## free-standing monolayer 2H-MoS2
HSE06 results
remark: such values missed their lab check
VBM w.r.t. vacuum: -6.38 eV